Hf3TiC2S2 (P-3m1), -1.2% biaxial strain in the (0001) plane / r²SCAN / lattice strain perpendicular to the (0001) planes: 0.687 %